- ZnPS3 on MoS2: HSE06 with r2SCAN's spin-orbit shift calculated bandgap of MoS2 2.07 eV, calculated bandgap of ZnPS3 3.43 eV
- vertical PtSSe/PdS2 heterostructure of monolayers: HSE06 with r2SCAN's spin-orbit shift calculated bandgap of PdS2 2.21 eV, calculated bandgap of PtSSe 2.11 eV